Q: What does PW6B95-D3(BJ)//ωB97X-D3(BJ) give for the protonolysis reaction RhF$_6$(g) + H$_2$O$_2$(g) → Rh(OOH)F$_5$(g) + HF(g) (remark: the same calculation in ωB97M-V missed its lab check on activation energies; part of the path wasn't followed, so the barrier may be higher)?
A: The doublet TS enthalpy relative to isolated reactants (T = 298 K) is -6.8 kJ mol⁻¹.